Formula & Space group & Method & G [GPa] & E-modulus [GPa] & Transverse contraction ratio & Volumetric mass density [g/cc] & Bulk modulus [GPa] & Universal anisotropy index A^U & expt. \\
\hline
Ba2BN2F & Pnma & r²SCAN & 15.9 & 43.8 & 0.38 & 4.71 & 61.4 & 3.8 & - \\
Mg₂PdAu & #123 & r²SCAN & 32.9 & 88.9 & 0.35 & 8.81 & 98.4 & 3.6 & - \\
SrRuO₄ & #88 & r²SCAN & 27.4 & 73.2 & 0.33 & 4.80 & 72.6 & 0.92 & - \\
PtAl₄Si & #123 & r²SCAN & 50.1 & 131 & 0.31 & 5.27 & 112 & 1.1 & - \\
NdP5O14 & P21/c & r²SCAN & 37.6 & 92.5 & 0.23 & 3.35 & 54.6 & 0.51 & density = 3.408 g/cm³ (single crystal) \\
CaYMo₂O₈ & #82 & r2SCAN+U & 35.9 & 97.2 & 0.35 & 4.92 & 108 & 2.9 & - \\
NbFeAl₂ & #123 & r²SCAN & 99.4 & 243 & 0.22 & 5.91 & 147 & 0.23 & - \\
ZnNiF₄ & #65 & r2SCAN+U & 40.6 & 110 & 0.35 & 4.88 & 120 & 2.2 & - \\
YSc₂NiCu₂Al₃ & #38 & r²SCAN & 46.9 & 122 & 0.30 & 4.79 & 100 & 1.0 & - \\
Ba(O₂)F & #8 & r²SCAN & 10.6 & 28.5 & 0.34 & 4.66 & 26.1 & 5.0 & - \\
Y₂Zn₃Si & #26 & r²SCAN & 59.1 & 143 & 0.21 & 5.71 & 81.3 & 0.38 & - \\
Ca₂Pt₂Al & #71 & r²SCAN & 39.3 & 102 & 0.30 & 7.78 & 82.3 & 0.66 & - \\
Sr2Pd6ZnB & R-3m & r²SCAN & 37.4 & 99.4 & 0.33 & 7.98 & 98.0 & 0.56 & - \\
K₂MnTe₂ & #72 & r2SCAN+rVV10 & 8.4 & 22.2 & 0.32 & 3.64 & 20.6 & 1.1 & - \\
ScIr₂Al & #225 & r²SCAN & 120 & 303 & 0.26 & 12.7 & 213 & 0.01 & - \\
Y₃CuSnSe₇ & #173 & r²SCAN & 24.7 & 64.4 & 0.30 & 5.66 & 53.2 & 0.25 & density = 5.8564 g/cm³ (hexagonal, calculated from X-ray cell) \\
WMo₂ & #164 & r²SCAN & 138 & 358 & 0.29 & 13.2 & 289 & 0.15 & - \\
CsPb & I41/acd & r²SCAN & 6.0 & 15.2 & 0.26 & 5.76 & 10.7 & 0.23 & - \\
Ag₅ScF₈ & #5 & r²SCAN & 7.6 & 21.9 & 0.44 & 5.98 & 56.3 & 3.0 & - \\
Mg₅ZrPd₆ & #71 & r²SCAN & 32.4 & 88.3 & 0.36 & 7.21 & 108 & 2.6 & - \\
H & #194 & r2SCAN+rVV10 & 0.8 & 1.6 & 0.05 & 0.13 & 0.6 & 0.52 & H (solid, P63/mmc): bulk modulus = 0.2 GPa; H2 (solid, P63/mmc): density = 0.088 g/cm³ \\
TiTa₂Ru₅B₂ & #127 & r²SCAN & 166 & 419 & 0.26 & 12 & 291 & 0.05 & - \\
TaNb₂Mo & #216 & r²SCAN & 38.0 & 107 & 0.41 & 11.1 & 206 & 1.7 & - \\
Y₄Ru₂Cu & #166 & r²SCAN & 31.1 & 83.2 & 0.34 & 6.59 & 85.3 & 1.0 & - \\